At the N12 level, the (101) surface of Ti4GeSi (P4/mcc) (7.7 Å film) shows an E$_{vac}$ − E$_{F}$ of 3.36 eV.

According to r2SCAN meta-GGA, Mg$_{\mathrm{Co}}$ in B1 Co2 (#140) (1 in 16) has an electronic density of states near the Fermi level (within about 0.4 eV) of 0.658 states/eV per atom, a spin polarisation in the vicinity of the Fermi level of -60.37 %, a total spin moment per cell of 18.6 μ_B and a largest local magnetic moment (spin contribution) of 1.531 μ_B.

At the DFT (PBEsol) level, a Hg1 Mn1 Se2(11$\bar{2}$0) slab (#166) (6.7 Å film) shows an E$_{vac}$ − E$_{F}$ of 4.87 eV.

At the r2SCAN meta-GGA level, Si$_{\mathrm{Ge}}$ (9-fold site) in Ge4 Ni6 Sc1 (#187) (1 in 12) shows a length of lattice vector a of 6.728 Å, a c of 3.633 Å, a mean distance between the dopant and its 9 nearest neighbours of 2.316 Å and a change in cell volume per atom of -0.746 %.

According to rev-vdW-DF2, Ti$_{\mathrm{Y}}$ in AlB2-type YB$_{2}$ (1 in 8) has an electronic density of states near the Fermi level (within about 0.4 eV) of 0.337 states/eV per atom.

According to DFT (PBEsol), a (001) film of PtCu2 (about 11 Å thick) has a length of lattice vector a of 3.691 Å, a b of 3.691 Å, an average distance from each atom to its closest neighbor of 2.571 Å and a vertical distance between the top and bottom atoms of 9.153 Å.

According to DFT-LDA, V$_{\mathrm{P}}^{×}$ (site 5 of 7) in Al3 Ga2 In2 P7 (#160) (42-atom cell) has a theoretical maximum gap around the Fermi energy of 0.432 eV and a theoretical HOMO-LUMO gap of 0.000 eV.

According to DFT (PBEsol), Ba1 O1 (#216) has a longitudinal sound velocity v$_{l}$ (polycrystalline) of 3.701 km/s, a transverse sound velocity v$_{t}$ of the polycrystalline aggregate of 1.415 km/s and a Debye temperature from elastic wave velocities of 162.1 K. Measurements on Ba1 O1 (NaCl type, Fm-3m) find a Debye temperature of 291 K (from elastic constants). Measurements on Ba1 O1 (rock salt, Fm-3m) find a longitudinal speed of sound of 4.489 km/s (280 K, adiabatic, Hill average of single-crystal constants, ultrasonic pulse) and a transverse speed of sound of 2.43 km/s (298 K, adiabatic, Hill average of single-crystal constants, ultrasonic pulse).

At the DFT-LDA level, a sheet of WMoS3Se (Cm) (1 layer) (remark: doubtful) shows an electron affinity χ of 4.52 eV.

At the TM level, V$_{\mathrm{Ge}}^{×}$ (next to 3 Au) in Au5 Ba4 Ge3 (#8) (36-atom cell, from the pure elements) (remark: doubtful: it includes the strain energy of another functional's geometry) shows an E$_{form}$ of 1.34 eV.

At the r2SCAN meta-GGA level, ordered YAs$_{0.75}$Sb$_{0.25}$ (#65) shows a length of lattice vector a of 8.391 Å, a b of 11.85 Å, a c of 4.181 Å, a mass density of 5.609 g/cc, an average distance from each atom to its closest neighbor of 2.931 Å and a mean separation ⟨d⟩ between arsenic and its 6 closest neighbors of 2.941 Å.

At the HISS+SOC level, Ag substituting for Cu in Cu2HgGeSSe3 (Cm) (1 in 8) shows a theoretical maximum gap around the Fermi energy of 0.933 eV and a theoretical HOMO-LUMO gap of 0.933 eV.

At the PET-MAD-S 1.6 (machine-learned potential) level, Ga5BN6 (P-62m) (remark: doubtful: it includes the strain energy of another functional's geometry) shows an energy of mixing ΔE$_{mix}$ (reference states: BN and GaN, both in space group P$\bar{6}$m2) of 137.7 meV atom⁻¹.

According to HSE06 hybrid DFT, Pb$_{\mathrm{In}}$ in Br6 In1 Tl2 Y1 (#146) (1 in 4) (remark: doubtful: it includes the strain energy of another functional's geometry) has a substitutional energy of 1.13 eV.

At the DFT (PBEsol) level, the (11-20) surface of KCaSbI6 (P312) (3.9 Å film) shows a surface energy γ of 0.17 J/m².

At the HSE12+SOC level, OsAl2B2 (P4/mbm) shows an electronic density of states near the Fermi level (within about 0.4 eV) of 0.128 states/eV per atom.

At the DFT (PBEsol) level, V$_{\mathrm{Ti}}^{×}$ (site 1 of 2) in Si4 Ta3 Ti3 (#5) (30-atom cell, from the pure elements) (remark: doubtful: it relaxed to a cell whose proportions differ from the given one's by over 8%) shows an E$_{form}$ of 3.90 eV.

According to r2SCAN+SOC, Al$_{\mathrm{Pt}}$ in L12 Pt$_{3}$In (1 in 24) has an electronic density of states near the Fermi level (within about 0.4 eV) of 0.511 states/eV per atom.

According to r2SCAN+SOC, the (11-20) surface of RaWF6 (R-3m) (3.8 Å film) has a surface energy γ of 0.27 J/m².

According to r2SCAN+D3(BJ)-ATM, Al7 As10 Ge1 In4 Sb2 (#156) (middle pair) (remark: doubtful: it includes the strain energy of another functional's geometry) has an E$_{int}$ of the pair (< 0 for attraction) of -0.054 eV.

According to revPBE0, Te$_{\mathrm{S}}$ (5-fold site) in Cl1 Mn1 S2 Sb1 (#62) (1 in 16) (remark: not the ground state) has a theoretical maximum gap around the Fermi energy of 2.623 eV, a theoretical HOMO-LUMO gap of 2.623 eV, a total spin moment per cell of 40 μ_B and a largest local magnetic moment (spin contribution) of 4.599 μ_B.

According to r2SCAN+D3(BJ)-ATM, V$_{\mathrm{Ir}}^{×}$ (site 2 of 3) in Cu1 Ga3 Ir4 La2 (#115) (30-atom cell, from the pure elements) has an E$_{form}$ of 1.51 eV.

According to optPBE-vdW, a Cl4 Cs2 I2 Te1(101) slab (#139) (18.8 Å film) has a valence band maximum below the vacuum level of 5.96 eV.

According to DFT (PBEsol), As$_{\mathrm{Se}}$ (next to 3 Cr and 1 Mn) in Al1 Cr3 Mn2 Se8 (#166) (1 in 16) has a total spin moment per cell of 36.99 μ_B and a largest local magnetic moment (spin contribution) of 4.063 μ_B.

At the HISS level, Cd$_{\mathrm{In}}$ (next to 4 Ag, 2 Au and 3 In) in Ag4 Au3 In5 (#8) (1 in 15) shows an electronic density of states near the Fermi level (within about 0.4 eV) of 0.219 states/eV per atom.

According to HSE06 hybrid DFT, In2 Mg5 Sr1 (#71) has an electronic density of states near the Fermi level (within about 0.2 eV) of 0.339 states/eV per atom.

At the r2SCAN meta-GGA level, V$_{\mathrm{Pt}}^{×}$ in Ir1 Pt1 W2 (#123) (36-atom cell) shows an electronic density of states near the Fermi level (within about 0.4 eV) of 0.595 states/eV per atom.

At the HSE06 hybrid DFT level, a Ge1 O4 V1(110) slab (#109) (6.6 Å film) shows an average distance from each atom to its closest neighbor of 1.812 Å, a geometric slab thickness excluding atomic radii of 6.285 Å and a minimum distance between any two atoms of 1.753 Å.

At the HSEsol level, Al substituting for Zn in Mg5AgZn2 (Fmmm) (1 in 8) shows an electronic density of states near the Fermi level (within about 0.4 eV) of 0.290 states/eV per atom.

At the DFT (PBEsol) level, Pt$_{\mathrm{Fe}}$ in B2 Fe1 Nb2 (#127) (1 in 6) shows a length of lattice vector a of 5.844 Å, a c of 3.294 Å, a mean distance between the dopant and its 4 nearest neighbours of 2.394 Å and a change in cell volume per atom of 1.451 %.

At the r2SCAN meta-GGA level, a Cu3 Ni4 Ti1(100) slab (#139) (9.1 Å film) shows an E$_{vac}$ − E$_{F}$ of 4.53 eV.

According to DFT (PBEsol), Li$_{\mathrm{Ag}}$ in Ag2 Mg13 (#2) (1 in 6) has a substitutional energy of 0.29 eV.